Calculated properties

With DD-PBE0 on HSE06 geometries, we obtain for the Sn_Si–O_i center in alpha-quartz silicon dioxide (charge +1, spin 1/2, about C1 symmetry, nucleus: O with 1 O at 1.32 Å and 1 Sn at 2.20 Å, part of the defect and with the most spin) an isotropic ¹⁷O hyperfine coupling a of -66.4 MHz, an axial ¹⁷O hyperfine coupling b (A∥ = a + 2b) of -106 MHz, a quadrupole coupling eQVzz/h of ¹⁷O of 15.6 MHz and a net spin on the atom (in its Voronoi cell) of 0.606 electrons.
Calculations on the point defect Si_Al in α-aluminium oxide (R-3c, No. 167) (charge 0, spin 1/2, about C3 symmetry, nucleus: O with 1 Si at 1.73 Å and 3 Al at 1.88 to 2.10 Å, 1.73 Å from the atom with the most spin, mean of 3 alike) with DFT-HSE06 (remark: this charge is never the stable one) yield an isotropic ¹⁷O hyperfine coupling a of -94.0 MHz, an axial ¹⁷O hyperfine coupling b (A∥ = a + 2b) of -7.58 MHz, a net spin on the atom (in its Voronoi cell) of 0.050 electrons, a net s spin on the atom (in its PAW sphere) of 0.010 electrons and a net p spin on the atom (in its PAW sphere) of 0.031 electrons.
With DD-PBE0 on HSE06 geometries, we obtain for a vacancy of Hf in HfO2 (Pca21) (charge -1, spin 1/2, about C1 symmetry, nucleus: O with 1 O at 1.32 Å and 2 Hf at 2.26 to 2.39 Å, 1.32 Å from the atom with the most spin) (remark: the state is in doubt; the electron may be partly the host's own) an isotropic ¹⁷O hyperfine coupling a of -35.7 MHz, an axial ¹⁷O hyperfine coupling b (A∥ = a + 2b) of -58.9 MHz, a quadrupole coupling eQVzz/h of ¹⁷O of -14.3 MHz and a net spin on the atom (in its Voronoi cell) of 0.328 electrons.